- AuAgIn in I4mm: PBEsol density of states within about 0.2 eV of the Fermi level 0.273 states/eV per atom